Ba5Bi2O9(O2) [C2] by r²SCAN shifted to the HSE06 gap → zero-frequency electronic refractive index 1.98, high-frequency dielectric constant 3.91, n(589 nm) 2.03, Δn(λ → ∞) 0.048, birefringence Δn at 589 nm 0.052, photon energy at which the direct absorption coefficient reaches 1 μm⁻¹ 3.14 eV
RbKTeSe4 [No. 8] by r²SCAN+rVV10 shifted to the HSE06 gap → zero-frequency electronic refractive index 2.81, high-frequency dielectric constant 7.91, n(589 nm) 3.47, Δn(λ → ∞) 0.430, birefringence Δn at 589 nm 0.551, photon energy at which the direct absorption coefficient reaches 1 μm⁻¹ 1.73 eV